Q: What does PET-OMat-S (machine-learned potential) give for Mg3Cd2Zn3O8 [#8] (pressurized to 12 GPa)?
A: The volume is 12.3 Å³/atom.

Task: estimate the HSE result for LiCa2AgCl6 [#146] ((0001)-plane biaxial strain: +2%, cell clamped out of plane).
Answer: mean electron mass 0.49 m_e

Task: estimate the MACE-MPA-0 (machine-learned potential) result for MnRuRhGe [#216] (under biaxial strain of -1% in the (001) plane).
Answer: volume 13.8 Å³/atom

Q: What does r²SCAN give for Ag2ZrSe3 [#36] (remark: doubtful: it includes the strain energy of another functional's geometry)?
A: The energy of formation is -0.71 eV/atom.

Q: What does evGW@r²SCAN give for Cd3Al2Se6 [#146]?
A: The computed smallest direct gap is 2.968 eV.

Q: What does DFT-LDA give for SbAsTe3 [C2/m]?
A: The computed band gap is 0.18 eV.

Task: estimate the PBEsol+DMFT result for Pd2PtCo5 [#65].
Answer: largest lasting moment of a d shell in the paramagnet 1.620 μB, largest instantaneous moment of a d shell 1.896 μB and mass enhancement of the quasiparticles 5.543

Task: estimate the PET-MAD-S 1.6 (machine-learned potential) result for In2Al3P4Sb [#8].
Answer: elastic Debye temperature 350.3 K

Task: estimate the r²SCAN result for Mn2FePt2CoAl2 [#115] (remark: doubtful: the run may have ended in a false, metastable or unconverged electronic or spin state).
Answer: density of states within about 0.2 eV of the Fermi level 0.649 states/eV per atom, spin polarisation near the Fermi level -44.10 % and largest spin moment on one atom 3.664 μB

Task: estimate the rev-vdW-DF2 result for H8TiAs2F6 [#164].
Answer: computed smallest direct gap 4.764 eV

Task: estimate the HSE result for SrCaNI [P-6m2] (P3m1 order with 100% unlike pairs).
Answer: energy relative to the P63mc order 0.224 meV/atom

Task: estimate the r²SCAN result for TaCoGa2 [#63].
Answer: bulk modulus 188 GPa